Simulation summary

According to r2SCAN+rVV10, the reaction O-Ni(dmap)* + H2O → O-Ni(OH)* + Hdmap (co-reactant's ligand exchange; following O-H* + Ni(dmap)2 → O-Ni(dmap)* + Hdmap; the grafted Ni is bonded to one O of the surface; dmap = 1-dimethylamino-2-propoxo) on SiO₂(101) surface (α-cristobalite) bearing 4.9 OH/nm² as single silanols (1.63 nm² surface cell) (remark: the reference surface isn't in its lowest form; the reference surface relaxed to a lower form) has a formed Ni-O bond length in the final state (FS) of 1.81 Å.